Pb2LuTaO6 (space group No. 87)
functional: HSE06
theoretical smallest direct gap: 3.30 eV
theoretical Eg (with SOC): 2.79 eV
ρ: 10.25 g/cc